Calculated properties

[HSE06] barium calcium tin oxide (Ba2CaSn2O7) (#139), at 10 GPa: theoretical E_g = 4.70 eV
[MS-PBEl] potassium samarium oxide (KSmO2) (#166): magnetization M = 1.25 μ_B/atom
[PET-OMat-S (machine-learned potential)] Bi2Sc6SbTe3 (#12): formation energy per atom = -0.94 eV atom⁻¹
[PBEsol] Ba3CaO4 (Cmmm) (remark: doubtful: two programs disagree under PBEsol): formation energy per atom = -2.67 eV atom⁻¹
[r2SCAN] In6N4PAs (#156): V/N = 18.9 Å^3/atom
[PBEsol] Cr-Fe-Pt compound CrFe5Pt (#160): formation energy per atom = 0.14 eV atom⁻¹
[PBEsol] AuK2Rb2Br2Cl (#10), +2.4% biaxial strain in the (001) plane: V/N = 37.2 Å^3/atom
[r2SCAN] HfBa2STe2Se (#71), +1.6% biaxial strain in the (010) plane: V/N = 33.4 Å^3/atom